Computed values

Q: What does r²SCAN+rVV10 give for the Cu(111) surface carrying 18.2 adsorbed fluorine atoms per nm², with no termination before adsorption (0.66 nm² supercell) (remark: a rebuilt layer, which a real surface needn't reach; from a provisional projection)?
A: The average ICOHP between added F and its bonded Cu neighbors (3 in all, at least one more than 0.6 Å above it) is -1.21 eV and the ICOBI_avg(F–Cu) for introduced F bound to 3 Cu (the highest of them more than 0.6 Å above that F) is 0.13.